First-principles data

Compound; Space group; Method; Unscreened plasma frequency [eV]; rms Fermi velocity ⟨v_F²⟩^(1/2) [×10⁵ m/s]; λ × ρ0 [×10⁻¹⁶ Ω m²]; min. plasma freq. [eV]; ħω_p (max) [eV]; ρλ product along the best axis [×10⁻¹⁶ Ω m²]
Fe8VTi3; R3m, no. 160; r²SCAN; 3.25; 2.33; 13.3; 3.24; 3.25; 13.3